Calculations on Fe₂RuNi₂Cu in C2 (spins parallel) with HSE yield a net magnetic moment of 1.48 μB/atom.
Experiment gives BiFeO3 (perovskite) a saturation moment per atom of 0.01 μB (in a saturating field, 5 K, weak ferromagnetism of canted antiferromagnet, epitaxial film, SQUID magnetometry). With r²SCAN, we obtain for T-phase BiFeO₃ a net magnetic moment of 0.00 μB/atom.
Calculations on PtSbS in P2₁3 with WC yield a formation energy of -0.46 eV/atom.
With HSE, we obtain for BaDyO₆I in P312 a net magnetic moment of 0.56 μB/atom.
With PET-MAD-S 1.6 (machine-learned potential), we obtain for YLuAl2O6 in P-3m1 a volume of 11.5 Å³/atom.
With r²SCAN, we obtain for Mo2IrNiSi2 in F-43m a volume of 15.4 Å³/atom.
Calculations on MnCo3Pd in Imm2 (-3.6% biaxial strain in the (010) plane) with PBEsol+DMFT yield a largest lasting moment of a d shell in the paramagnet of 1.384 μB, a largest instantaneous moment of a d shell of 2.479 μB and a mass enhancement of the quasiparticles of 2.110.
Calculations on TiWS₃Se in R3m with HISS yield a density of states within about 0.2 eV of the Fermi level of 0.178 states/eV per atom.
With GGA-PBEsol, we obtain for Ga6P2AsSb3 in P3m1 (remark: without LO-TO splitting) a highest zone-center phonon frequency of 350 cm-1.
Calculations on VRhCoPt in Pmmm with MACE-MPA-0 (machine-learned potential) yield a bulk modulus of 249 GPa.
With PET-OMat-S (machine-learned potential), we obtain for MnCr6Al6 in Immm a bulk modulus of 132 GPa.
With r2SCAN+rVV10, we obtain for Mn7CuO8 in P4/mmm (on the lattice of Mg7CuO8) a density of states within about 0.4 eV of the Fermi level of 0.346 states/eV per atom, a spin polarisation near the Fermi level of 45.61 % and a largest spin moment on one atom of 4.166 μB.
Calculations on Sn₂S₃Se in C2/m with DFT-LDA (remark: doubtful: it includes the strain energy of another functional's geometry) yield an energy relative to the P-1 order of -0.530 meV/atom.
Calculations on CuSnBi₂ in I4̄2d with PET-OMAD-S (machine-learned potential) yield a formation energy of 0.24 eV/atom.
Calculations on CuCd₂GaS₄ in I4̄2m (-0.5% uniaxial strain along [001]) with GLLB-SC yield a hole mass (harmonic mean over directions) of 0.777 m_e.
With GGA-PBEsol, we obtain for Ba₂Zr₂S₅ in P4/mmm a density of states within about 0.2 eV of the Fermi level of 0.406 states/eV per atom, a shear modulus (Hill average) of 31.71 GPa, a Young's modulus (Hill average) of 81.73 GPa, an elastic constant C11 of 169.4 GPa, an elastic constant C12 of 59.92 GPa and an elastic constant C13 of 28.80 GPa.